First-principles data

a-InGaO (In:Ga = 1:5), Ga atom (bonded to 4 O at 1.82 to 1.86 Å), defect-free, quenched sample 6 by LAK on r2SCAN geometries (remark: such values missed their lab check; a learned potential made the glass) => gallium-71 quadrupolar coupling C_Q 11.3 MHz
Ge4SeS3 in P-1, interstitial Li, an ordered alloy, in the growth that favours it most, with chemical potentials relative to the elements of -2.18 eV for Li by r2SCAN+rVV10 with HSE06 band edges (remark: a lower state may be missing; not checked against measurements) => charge-state +1 formation energy (EF at the VB maximum) 0.57 eV, midgap formation energy 1.38 eV
amorphous In-Ga-Zn oxide (In:Ga:Zn = 1:3:6), O atom (of those within 4 Å) whose 1s level changes most at an O vacancy holding one H (charge -1; with two electrons trapped on metals) by LAK ΔSCF on r2SCAN geometries (remark: not checked against measurements; a learned potential made the glass; some sites may ionize in a larger cell; some sites aren't minima in HSE06; some sites include a lasting rearrangement of the glass; most sites are probably less stable than at charge +1) => site-to-site variation (1σ) in the O 1s core-level shift across 31 sites 0.41 eV
amorphous In-Ga oxide (In:Ga = 2:1), O atom (neighbours Ga at 1.95 Å (which has 4 O), In at 2.23 Å (6 O), In at 2.24 Å (5 O), In at 2.35 Å (6 O); 2.42 Å from the defect) at an O vacancy (charge 0; the missing O was bonded to 2 In and 1 Ga; nearest metals In at 1.9 Å, In at 2.1 Å, Ga at 2.2 Å, In at 3.6 Å and In at 3.6 Å) by LAK ΔSCF on r2SCAN geometries (remark: not checked against measurements; a learned potential made the glass; it may ionize in a larger cell) => EB(O 1s) − ⟨EB(O 1s, defect-free film)⟩ 0.07 eV
hydroxylated monoclinic-phase ZrO2 (-111), bridging OH density 4.5 per nm², ordered monolayer of the silanetriol C6H8O3Si (O-H* + R-Si(OH)3 → O-Si(OH)2R* + H2O, R = phenyl), 2.25 molecules per nm², 1 per cell by rev-vdW-DF2 (remark: the silanes aren't cross-linked; protons moved, so the layer isn't quite the equation's product; includes a rearrangement of the surface) => average number of bonds to the surface 3 per molecule, bond length between the molecule's anchoring Si atom and the substrate O 1.66 angstrom, avg. bond length, adsorbate O to substrate Zr 2.54 angstrom
beryllium and hafnium co-doped zinc blende AlN, 25 at.% Be and 25 at.% Hf on the cation sublattice, stress-free, one quasi-random Al24Be12Hf12N48 cell by GGA-PBEsol (remark: not checked against measurements) => a-axis length 4.427 angstrom
gas-phase proton-transfer reaction WF6 + CH3CH2OH → W(CH3CH2O)F5 + HF by PBE0-D3(BJ)//ωB97X-D3(BJ) (remark: the same calculation in ωB97M-V missed its lab check on transition metals' reaction enthalpies) => enthalpy of reaction at 298 K -24.5 kJ/mol
α-quartz SiO2(10-10) with 7.6 vicinal silanols per nm², surface O atom (bonded to H and Si, and to B of the adsorbate; donating an H bond to O; 0.1 Å below the adsorbate-free surface's top heavy atom) beside intact adsorbed BCl3, coverage 0.76 per nm² by r2SCAN on r2SCAN+rVV10 geometries => Bader charge on O in the ground state -1.57 e, O Bader charge (core-hole state, incl. hole charge) -0.93 e
Cu3Sn in Pmmn, (100) surface, D0a structure, axes b < c < a, 16.4 Å slab, with a stepped cut in a cell of 4.28 × 9.56 Å, for the Cu atom 0.01 Å below the outermost atom by r²SCAN => q_Bader -0.10 e, d_min(Cu-Cu) 2.408 angstrom
elementary step SiI3CH2CHCH2* → CH2CHCH2* + SiI3* on CoSi2(110) with mixed Co/Si termination by harmonic transition-state theory on r2SCAN+rVV10//rev-vdW-DF2 (remark: the same calculation in rev-vdW-DF2 missed its lab check on barriers) => log10 of the forward rate constant in s⁻¹ at 200 °C -0.4, log10 of the forward rate constant in s⁻¹ at 300 °C 2.1, log10 of the forward rate constant in s⁻¹ at 400 °C 3.9, log10 of the site-normalized backward rate constant in s⁻¹ at unit coverages, 300 °C -7.3, log10 of the reaction probability per incident gas molecule at 300 °C -1.2
solid Ag3(C5BrF6N2)3 (C5BrF6N2 has SMILES FC(F)(F)c1n[n-]c(C(F)(F)F)c1Br), molecular crystal, space group Pbca, 8 formula units per primitive cell by rev-vdW-DF2 => ρ 3.002 g/cc, smallest unit cell dimension 14.120 angstrom, lattice constant along the cell axis of intermediate length 15.339 angstrom, longest lattice parameter 23.898 angstrom
wurtzite gallium mononitride in P63mc, complex of In at the Ga position and Fe at the Ga position, charge 0, spin 5/2, about Cs symmetry, nucleus: Ga with 4 N at 1.93 to 1.96 Å, 3.22 Å from the atom with the most spin, mean of 2 alike by r2SCAN on HSE06 geometries (remark: the isotropic part lacks core polarization; in a test radical the isotropic part was over 25% off the all-electron value) => ⁶⁹Ga isotropic hyperfine coupling 6.49 MHz, Ga-69 dipolar hyperfine constant A_dip (A∥ = A_iso + 2A_dip) 1.26 MHz
C-type yttrium(III) oxide, complex of Si at the Y position and Ca at the Y position, in its lowest form at each charge by DD-r2SCAN (remark: the supercell may bias an open shell's anisotropy; not checked against measurements) => minimum eigenvalue of the elastic dipole tensor P(q = +1), electron chemical potential at the VBM (positive for a defect that expands the host) -11.3 eV, second-largest principal value of the elastic dipole tensor Pij at q = +1 with the Fermi level at the valence band edge (positive sign for expansion) -8.9 eV, most positive principal value of the elastic dipole tensor for charge state +1, Fermi level pinned at the VBM (positive for an expansive defect) -5.9 eV
oxygen interstitial defect in amorphous In-Ga-Zn oxide of metal composition In:Ga:Zn = 2:3:1 by HSE06 (relaxed in HSE06) (remark: a learned potential made the glass; not checked against measurements; it may sooner change its charge at some sites; a lower hop is often missed) => standard deviation over sites of the lowest single-hop barrier (charge -2, the spare oxide ion moves on) 0.29 eV
rutile GeO2 in P42/mnm, As on Ge's site next to a vacancy of O, charge 0, spin 1/2, about Cs symmetry, nucleus: O with 2 Ge at 1.84 to 1.85 Å and 1 As at 2.00 Å, 3.49 Å from the atom with the most spin, mean of 2 alike by r2SCAN on HSE06 geometries (remark: this charge is never the stable one) => ¹⁷O nuclear quadrupole coupling e²Qq/h 7.50 MHz, integrated spin magnetization in the atom's Voronoi volume 0.018 electrons
single Cl atom on a freestanding h-BN monolayer with one N vacancy, the relaxed defect's two sides differ, and one is called the upper by HSE06-D3(BJ) on r2SCAN+rVV10 geometries (remark: r2SCAN+rVV10 missed the one such barrier measured; the atom probably desorbs more easily than it passes; assumes that the spin changes freely; partly strain, at r2SCAN+rVV10's lattice constant) => activation energy for crossing the sheet downward from its landing site 5.31 eV, translocation barrier from the lower-side landing site 5.31 eV
wurtzite GaN with Ca on 4.17% of the cation sites and Sn on 4.17% of the cation sites, stress-free, one quasi-random Ga44Ca2Sn2N48 cell by GGA-PBEsol (remark: not checked against measurements) => a-axis length 3.219 angstrom, c 5.228 angstrom
4H-carborundum, complex of H in an interstitial position and vanadium at the Si position, 4H polytype, charge +2, on the Si site with 4 C at 1.88 to 1.89 Å, atom: Si with 4 C at 1.84 to 1.97 Å and 1 V at 2.52 Å, 2.5 Å from the defect by PBEsol ΔSCF on r2SCAN geometries (remark: such values missed their lab check; the frozen core may make Si's shifts 10 to 20% too large) => silicon 2p core-electron binding energy minus its value at the same site in the defect-free lattice 1.10 eV, Si 2p binding energy minus its site-averaged value in the defect-free lattice 1.12 eV
diamond-cubic germanium, complex of substitutional Si and substitutional N, in its lowest form at each charge by HSE => defect relaxation volume for q = 0 -23.0 Å3, biaxial strain coefficient of the defect formation energy ((001) plane, tensile positive), lowest value over all orientations, charge state 0 122 meV/%, maximum dE_f/dε over defect orientations for biaxial tensile strain in the (001) plane, charge state 0 142 meV/%, strain derivative of the defect formation energy for uniaxial stress along [110] (tensile strain positive), charge state 0, minimum over defect orientations 6 meV/%, strain sensitivity of the defect formation energy under [110] uniaxial tensile stress, signed maximum over orientations (q = 0) 122 meV/%
Al3Li in Pm-3m, Al–Li vacancy pair by RPBE (remark: the same calculation in r2SCAN missed its lab check on diffusion in compounds; its lowest form is 2 × Li vacancy plus Li on Al's site) => saddle-point energy relative to the unreconstructed defect 0.44 eV
gas-phase protolysis ScCp2Cl + N2H4 → Sc(NH2NH)CpCl + CpH by ωB97X-D3(BJ) => r_Sc–N (new bond in product 1) 1.98 angstrom, Mayer bond order of the new Sc-N bond in the first product 1.25, first product's Hirshfeld charge on scandium 0.50 e, d(H–C) of the new bond in the second product 1.11 angstrom, Mayer bond order of the new H-C bond in the second product 0.92
reaction SiH2Cl2* → SiHCl2* + H* on Si-terminated NbSi2(10-12) precovered with 7.8 CH3O per nm², 1.53 nm² cell by rev-vdW-DF2 (remark: this method missed its lab check on clean surfaces' barriers; the saddle has no imaginary mode on a rigid slab; the surface itself rearranges; the layer rearranges into a higher form than its reference, and a lower one may exist; it binds differently on the clean surface) => transition-state destabilization relative to the clean surface, both energies referenced to the gas (positive = less stable) 2.03 eV
IrAl in Pm-3m, vacancy-mediated Mg diffusion, on Al's site, paired with a vacancy of Al by PBEsol on r2SCAN geometries (remark: not checked against measurements; activation energies built on it missed their lab check) => migration energy for three-dimensional diffusion 2.66 eV, highest saddle-point energy for solute jumps, relative to the most stable solute–vacancy pair 2.66 eV
gaseous Sb(N(CH3)2)2I by ωB97X-D3(BJ) => permanent dipole moment 2.35 D